Compound, Space group, System, Method, Calculated band gap [eV]
Ag2HgSnS2Se2, Fmm2, "+2.4% (001) biaxial strain, out-of-plane dimension fixed", r2SCAN, 0.00